Relaxed structures from a DFT study of In on P's site at the In core of the 90° Shockley partial in InP (F-43m)

They can include metastable forms and reference structures, such as a clean host or a free molecule. Learned potentials proposed many of the starting structures, and made any amorphous part.

The defect in the dipole's cell (In289P287), relaxed in r2SCAN:
576
Lattice="20.4103 -20.5032 0.021 22.9027 20.5032 -0.0398 0 0 16.707" pbc="T T T"
P 11.42 -10.691 0.014
In 21.088 -9.825 0.004
In 28.274 -9.815 0.004
P 21.129 -7.264 0.007
P 28.297 -7.26 0.008
In 8.954 -6.384 0.014
In 16.318 -6.385 0.01
In 23.537 -6.4 0.005
In 30.695 -6.421 0.026
P 30.776 -3.856 0.012
P 37.694 -3.923 -0.001
P 16.45 -3.825 0.03
P 23.681 -3.839 0.003
In 18.898 -2.981 0.014
In 26.086 -2.959 -0.003
P 3.548 -0.449 0.032
In 21.716 0.438 0.008
P 36.887 2.931 -0.009
P 22.058 2.984 0.003
In 17.398 3.925 -0.003
In 24.476 3.859 -0.005
P 31.884 6.346 0.036
P 24.595 6.414 -0.002
P 17.451 6.466 0.006
In 34.31 7.234 -0.013
In 19.841 7.293 -0.002
In 27.016 7.256 0.002
P 12.646 9.82 -0.016
P 19.844 9.842 0.005
P 27.051 9.817 -0.007
In 15.043 10.644 0.033
In 22.239 10.695 -0.01
In 29.472 10.67 0.007
P 29.44 13.232 -0.021
P 22.181 13.252 -0.018
In 17.393 14.033 -0.003
In 24.586 14.099 -0.028
In 19.643 17.495 -0.034
P 19.297 -0.441 0.054
In 14.579 0.622 0.137
In 31.866 3.77 0.112
P 15.005 13.191 0.09
In 33.18 -3.082 0.29
P 33.934 -0.613 0.899
In 12.037 0.719 1.178
P 36.007 -0.627 1.739
P 11.457 3.139 1.929
In 12.664 -6.314 2.034
P 12.697 -3.749 1.998
P 30.042 -0.498 2.009
In 25.364 0.441 1.999
In 40.869 0.445 2.034
In 6.814 3.855 2.034
In 13.816 4.012 2.024
In 9.078 7.279 2.045
In 23.234 17.511 2.043
P 22.868 20.059 2.039
P 17.641 -17.511 2.085
In 20.054 -16.653 2.088
P 19.921 -14.099 2.089
P 27.106 -14.093 2.073
In 15.034 -13.277 2.095
In 22.328 -13.246 2.088
P 15.036 -10.7 2.094
P 22.286 -10.689 2.088
P 29.45 -10.68 2.085
In 31.856 -9.884 2.089
In 10.213 -9.796 2.107
In 17.459 -9.825 2.095
In 24.685 -9.826 2.09
P 17.506 -7.258 2.106
P 24.715 -7.27 2.089
P 31.84 -7.348 2.095
P 10.225 -7.221 2.094
In 19.932 -6.406 2.097
In 27.112 -6.419 2.09
P 27.217 -3.861 2.08
P 5.2 -3.846 2.086
P 20.08 -3.846 2.106
In 36.513 -3.138 2.103
In 7.628 -2.977 2.117
In 22.504 -2.973 2.087
In 29.613 -3.038 2.097
In 15.198 -2.913 2.089
P 22.922 -0.432 2.072
In 4.806 0.413 2.096
P 4.434 2.965 2.061
P 18.477 2.979 2.098
P 25.698 2.985 2.069
In 35.549 3.711 2.077
In 20.875 3.844 2.094
In 28.155 3.813 2.075
P 35.511 6.305 2.066
P 20.995 6.404 2.091
P 28.237 6.378 2.083
P 13.854 6.537 2.071
In 30.673 7.218 2.13
In 16.262 7.296 2.095
In 23.396 7.27 2.087
P 16.252 9.838 2.118
P 23.428 9.83 2.082
P 30.7 9.794 2.094
In 18.644 10.678 2.096
In 25.839 10.681 2.079
P 18.589 13.228 2.096
P 25.798 13.242 2.065
In 20.977 14.092 2.076
In 28.215 14.097 2.066
P 20.844 16.647 2.055
In 34.222 -6.53 2.226
P 7.253 -0.424 2.175
P 15.704 -0.391 2.217
In 18.126 0.425 2.155
P 33.035 2.877 2.251
P 34.163 -3.993 2.412
In 32.347 0.413 2.649
In 11.447 -0.311 3.683
P 39.577 -0.436 4.049
In 28.818 0.424 4.041
In 37.095 0.425 3.989
P 26.432 -0.442 4.135
In 1.175 0.431 4.143
P 7.977 3.033 4.135
P 36.859 2.966 4.146
P 14.888 3.07 4.137
In 39.301 3.833 4.125
In 10.341 3.915 4.085
P 10.284 6.466 4.13
P 24.444 16.645 4.135
In 19.644 17.528 4.131
P 21.258 -17.522 4.171
In 23.663 -16.671 4.169
P 16.283 -14.113 4.176
P 23.521 -14.115 4.172
In 25.916 -13.259 4.165
In 18.702 -13.25 4.174
P 11.419 -10.702 4.192
P 18.675 -10.69 4.177
P 25.858 -10.706 4.173
In 28.25 -9.867 4.173
In 13.831 -9.783 4.172
In 21.088 -9.834 4.175
P 21.132 -7.276 4.177
P 28.244 -7.326 4.178
P 13.851 -7.204 4.156
In 30.655 -6.587 4.191
In 8.964 -6.382 4.187
In 16.293 -6.362 4.187
In 23.536 -6.407 4.174
P 30.635 -4.064 4.169
P 23.675 -3.851 4.171
P 37.706 -3.895 4.204
P 8.928 -3.831 4.184
P 16.4 -3.797 4.194
In 3.949 -3.005 4.173
In 11.419 -2.977 4.156
In 18.866 -2.97 4.184
In 26.078 -2.987 4.166
P 3.586 -0.457 4.155
P 19.3 -0.434 4.236
In 21.739 0.429 4.179
In 8.646 0.536 4.158
In 14.317 0.555 4.203
P 29.352 2.94 4.186
P 22.066 2.977 4.172
In 24.485 3.842 4.159
In 17.302 3.855 4.176
P 31.878 6.337 4.243
P 17.408 6.415 4.187
P 24.598 6.402 4.168
In 34.31 7.219 4.161
In 12.665 7.319 4.166
In 19.806 7.259 4.178
In 27.017 7.25 4.168
P 19.831 9.815 4.181
P 27.05 9.812 4.165
P 12.642 9.856 4.177
In 15.054 10.632 4.215
In 22.226 10.679 4.172
In 29.47 10.667 4.174
P 22.177 13.236 4.163
P 29.446 13.23 4.154
In 17.396 14.053 4.19
In 24.58 14.089 4.154
In 31.848 3.761 4.333
P 15.026 13.17 4.268
In 32.921 -3.12 4.491
P 32.246 -0.633 5.129
P 30.167 -0.63 5.952
P 36.125 -0.501 6.133
In 40.838 0.432 6.137
In 29.575 -3.123 6.242
In 7.622 -2.967 6.242
P 7.238 -0.414 6.157
In 4.805 0.416 6.209
In 25.333 0.455 6.247
In 11.489 0.647 6.245
P 4.442 2.968 6.232
In 28.12 3.843 6.247
In 6.818 3.868 6.23
In 9.083 7.283 6.218
P 25.8 13.237 6.244
In 20.979 14.1 6.249
In 28.217 14.093 6.24
P 20.842 16.658 6.222
In 23.233 17.521 6.22
P 22.871 20.071 6.173
P 17.619 -17.52 6.254
In 20.04 -16.665 6.254
P 19.911 -14.108 6.263
P 27.109 -14.083 6.257
In 22.32 -13.256 6.258
In 15.077 -13.233 6.265
P 15.053 -10.67 6.256
P 22.278 -10.697 6.264
P 29.453 -10.673 6.261
In 31.853 -9.861 6.293
In 10.215 -9.806 6.285
In 17.475 -9.815 6.263
In 24.676 -9.833 6.256
P 17.519 -7.255 6.257
P 24.702 -7.279 6.264
P 31.841 -7.322 6.304
P 10.221 -7.23 6.277
In 19.942 -6.405 6.263
In 27.101 -6.447 6.267
In 12.663 -6.343 6.278
P 27.182 -3.894 6.265
P 5.2 -3.849 6.264
P 12.706 -3.775 6.266
P 20.087 -3.85 6.257
In 22.51 -2.98 6.26
In 36.507 -3.046 6.276
In 15.187 -2.894 6.286
P 22.923 -0.441 6.258
P 15.521 -0.333 6.339
In 18.017 0.429 6.287
P 18.463 2.973 6.26
P 25.678 2.996 6.257
P 11.453 3.182 6.271
In 20.871 3.836 6.254
In 35.644 3.836 6.276
In 13.857 3.972 6.264
P 20.993 6.399 6.264
P 28.225 6.4 6.265
P 35.561 6.392 6.252
P 13.848 6.506 6.258
In 30.659 7.243 6.31
In 16.254 7.287 6.281
In 23.397 7.262 6.256
P 16.25 9.83 6.304
P 23.43 9.824 6.259
P 30.694 9.811 6.271
In 18.645 10.666 6.27
In 25.841 10.675 6.254
P 18.598 13.215 6.269
In 34.234 -6.519 6.372
P 33.221 2.935 6.432
P 34.188 -3.976 6.488
In 33.844 0.462 6.82
In 29.114 0.433 8.194
In 37.367 0.401 8.164
P 21.249 -17.526 8.337
In 23.649 -16.668 8.331
P 23.525 -14.107 8.341
In 25.908 -13.209 8.327
P 25.875 -10.658 8.343
In 28.274 -9.812 8.344
P 13.895 -7.262 8.34
In 16.321 -6.387 8.346
P 16.455 -3.826 8.327
In 11.295 -2.981 8.283
In 18.904 -2.981 8.346
In 26.087 -2.959 8.345
P 10.556 -0.496 8.294
P 39.756 -0.453 8.267
P 3.627 -0.43 8.324
P 19.312 -0.442 8.317
P 26.625 -0.432 8.261
In 1.178 0.425 8.306
In 21.727 0.438 8.321
P 36.888 2.932 8.343
P 7.954 3.003 8.332
P 22.061 2.986 8.344
P 29.387 2.971 8.313
In 39.305 3.847 8.317
In 24.478 3.86 8.342
P 10.252 6.506 8.332
In 34.31 7.232 8.348
P 27.051 9.819 8.348
In 22.24 10.698 8.348
P 29.439 13.233 8.337
P 22.187 13.256 8.339
In 24.592 14.106 8.332
P 24.462 16.664 8.311
In 19.645 17.495 8.318
P 16.287 -14.1 8.357
In 18.707 -13.241 8.353
P 11.42 -10.693 8.38
P 18.674 -10.679 8.355
In 13.848 -9.825 8.359
In 21.088 -9.825 8.352
P 21.13 -7.264 8.356
P 28.297 -7.257 8.356
In 8.953 -6.392 8.361
In 23.538 -6.401 8.354
In 30.695 -6.421 8.38
P 30.775 -3.855 8.366
P 37.696 -3.921 8.353
P 8.857 -3.834 8.359
P 23.682 -3.839 8.35
In 3.971 -2.981 8.355
In 8.18 0.434 8.357
P 15.01 3.126 8.351
In 17.386 3.913 8.359
In 10.292 3.974 8.365
P 31.884 6.345 8.394
P 24.595 6.415 8.35
P 17.447 6.457 8.367
In 12.659 7.293 8.352
In 19.838 7.29 8.356
In 27.016 7.258 8.354
P 12.648 9.829 8.352
P 19.845 9.841 8.361
In 15.046 10.648 8.394
In 29.472 10.67 8.358
P 15.006 13.195 8.447
In 17.395 14.035 8.353
In 14.521 0.61 8.541
In 31.866 3.769 8.468
In 33.18 -3.081 8.644
P 33.933 -0.612 9.255
In 12.084 0.615 9.957
P 36.008 -0.625 10.092
P 12.764 -3.75 10.311
In 25.368 0.444 10.344
P 17.643 -17.512 10.431
In 20.056 -16.652 10.429
P 19.922 -14.098 10.436
P 27.08 -14.048 10.416
In 22.329 -13.245 10.43
P 22.286 -10.687 10.437
P 29.44 -10.644 10.441
In 17.464 -9.824 10.446
In 24.684 -9.824 10.436
P 17.51 -7.254 10.448
P 24.713 -7.267 10.44
In 19.936 -6.403 10.446
In 27.108 -6.413 10.437
In 12.68 -6.327 10.394
P 27.213 -3.856 10.433
P 20.082 -3.84 10.446
In 22.508 -2.969 10.434
In 29.61 -3.034 10.45
In 15.28 -2.929 10.415
P 30.037 -0.495 10.364
P 22.924 -0.427 10.402
In 40.88 0.445 10.369
P 4.394 2.973 10.412
P 18.511 2.987 10.444
P 25.703 2.99 10.417
P 11.446 3.067 10.412
In 35.552 3.71 10.432
In 28.159 3.82 10.427
In 6.747 3.91 10.384
In 20.902 3.856 10.442
In 13.808 3.967 10.417
P 35.514 6.304 10.422
P 21.008 6.414 10.445
P 28.242 6.387 10.436
P 13.848 6.5 10.448
In 9.05 7.324 10.405
In 23.407 7.28 10.442
P 23.439 9.84 10.438
P 30.707 9.811 10.448
In 25.85 10.695 10.436
P 18.588 13.224 10.45
P 25.814 13.256 10.424
In 20.976 14.091 10.43
In 28.232 14.119 10.428
P 20.844 16.647 10.408
In 23.233 17.514 10.397
P 22.883 20.064 10.353
In 15.039 -13.28 10.451
P 15.043 -10.704 10.452
In 31.853 -9.874 10.452
In 10.218 -9.777 10.468
P 31.839 -7.339 10.453
P 10.233 -7.192 10.453
P 5.228 -3.824 10.453
In 36.513 -3.136 10.456
In 7.654 -2.926 10.477
P 7.214 -0.387 10.548
P 15.893 -0.432 10.454
In 4.773 0.425 10.454
In 18.27 0.429 10.454
In 30.677 7.231 10.485
In 16.254 7.28 10.455
P 16.248 9.825 10.475
In 18.64 10.672 10.451
In 34.222 -6.527 10.581
P 33.036 2.878 10.606
P 34.163 -3.99 10.767
In 32.344 0.414 11.004
P 12.398 -0.455 12.263
In 37.102 0.424 12.339
P 39.587 -0.434 12.391
In 28.812 0.428 12.397
P 21.232 -17.522 12.524
In 23.63 -16.66 12.525
P 16.29 -14.115 12.53
P 23.506 -14.107 12.525
In 18.708 -13.248 12.526
In 25.896 -13.245 12.524
P 11.424 -10.693 12.547
P 18.678 -10.686 12.53
P 25.848 -10.693 12.528
In 13.839 -9.783 12.529
In 21.092 -9.831 12.528
In 28.234 -9.842 12.527
P 21.131 -7.27 12.532
P 28.237 -7.305 12.532
P 13.864 -7.201 12.516
In 30.651 -6.578 12.545
In 16.309 -6.368 12.538
In 23.537 -6.404 12.529
In 9.036 -6.247 12.543
P 30.632 -4.057 12.523
P 16.429 -3.802 12.548
P 23.669 -3.845 12.527
P 9.07 -3.638 12.541
In 3.945 -2.998 12.53
In 18.894 -2.966 12.537
In 26.074 -2.983 12.521
In 11.65 -2.911 12.462
P 3.533 -0.456 12.496
P 26.421 -0.435 12.491
In 1.136 0.43 12.486
In 21.786 0.436 12.53
P 29.352 2.944 12.54
P 14.938 2.988 12.487
P 22.091 2.987 12.523
P 36.864 2.965 12.498
P 7.877 3.123 12.483
In 17.326 3.842 12.527
In 39.308 3.83 12.476
In 24.506 3.856 12.512
In 10.263 3.973 12.489
P 17.413 6.401 12.541
P 24.619 6.419 12.521
P 10.253 6.512 12.48
In 34.314 7.225 12.515
In 12.653 7.31 12.53
In 19.808 7.256 12.532
In 27.037 7.278 12.521
P 12.639 9.849 12.533
P 19.83 9.811 12.534
P 27.083 9.846 12.518
In 22.226 10.679 12.526
In 29.506 10.726 12.527
P 22.176 13.236 12.517
P 29.513 13.307 12.509
In 17.394 14.051 12.543
In 24.579 14.09 12.509
P 24.441 16.645 12.489
In 19.641 17.528 12.483
P 37.705 -3.897 12.556
P 19.359 -0.434 12.582
In 14.772 0.418 12.566
In 8.362 0.6 12.646
P 31.881 6.343 12.597
In 15.05 10.628 12.57
P 15.025 13.167 12.622
In 31.849 3.766 12.687
In 32.92 -3.117 12.845
P 32.244 -0.63 13.484
In 10.832 0.599 13.92
P 30.164 -0.627 14.306
P 36.13 -0.499 14.484
In 40.829 0.43 14.493
P 11.433 3.039 14.527
P 22.857 20.069 14.532
P 17.614 -17.522 14.612
In 20.032 -16.663 14.616
P 19.909 -14.105 14.62
P 27.081 -14.063 14.622
In 22.319 -13.253 14.621
In 15.082 -13.235 14.618
P 15.06 -10.671 14.61
P 22.277 -10.694 14.622
P 29.44 -10.644 14.612
In 31.848 -9.855 14.642
In 10.22 -9.779 14.632
In 17.48 -9.811 14.619
In 24.675 -9.833 14.62
P 24.7 -7.278 14.622
P 10.234 -7.193 14.628
P 17.52 -7.248 14.621
In 19.944 -6.4 14.622
In 27.098 -6.442 14.628
In 12.675 -6.314 14.627
P 5.21 -3.85 14.607
P 27.178 -3.889 14.621
P 20.086 -3.842 14.626
P 12.744 -3.731 14.644
In 29.572 -3.12 14.597
In 22.51 -2.974 14.621
In 36.507 -3.046 14.629
In 7.624 -2.921 14.606
P 7 -0.432 14.584
P 22.915 -0.433 14.639
In 4.633 0.418 14.612
In 25.329 0.458 14.612
P 4.383 2.977 14.595
P 18.498 2.984 14.616
P 25.681 3 14.615
In 20.899 3.844 14.608
In 28.122 3.85 14.602
In 35.648 3.835 14.628
In 6.752 3.888 14.602
In 13.821 3.871 14.583
P 13.835 6.429 14.594
P 21.006 6.405 14.616
P 28.231 6.409 14.618
P 35.565 6.393 14.603
In 9.049 7.32 14.565
In 16.231 7.257 14.628
In 23.408 7.268 14.608
P 23.436 9.828 14.61
P 30.703 9.829 14.622
In 18.634 10.653 14.621
In 25.848 10.679 14.606
P 18.591 13.205 14.62
P 25.806 13.239 14.593
In 20.971 14.094 14.6
In 28.222 14.099 14.59
P 20.833 16.653 14.574
In 23.223 17.519 14.571
P 31.84 -7.317 14.655
In 34.233 -6.517 14.724
In 15.245 -2.925 14.663
In 18.152 0.435 14.67
In 30.664 7.257 14.661
P 16.24 9.806 14.654
P 34.188 -3.975 14.84
P 15.71 -0.391 14.767
P 33.224 2.937 14.784
In 33.848 0.463 15.171
P 10.545 -0.47 16.232
In 29.113 0.433 16.55
In 37.369 0.401 16.521
P 39.757 -0.453 16.629
P 26.624 -0.432 16.621
P 7.947 2.967 16.65
In 10.271 3.965 16.583
P 10.245 6.5 16.637
P 21.238 -17.524 16.704
In 23.639 -16.665 16.712
P 16.287 -14.1 16.713
P 23.522 -14.105 16.709
In 18.706 -13.24 16.712
In 25.909 -13.217 16.71
P 18.674 -10.679 16.713
P 25.876 -10.664 16.709
In 13.846 -9.817 16.704
P 13.891 -7.252 16.687
P 8.859 -3.829 16.705
In 3.959 -2.991 16.696
In 11.285 -2.916 16.652
In 1.124 0.424 16.692
In 8.186 0.382 16.669
P 29.387 2.971 16.667
P 15.029 3.136 16.684
In 39.304 3.846 16.675
In 12.655 7.28 16.671
P 24.45 16.655 16.658
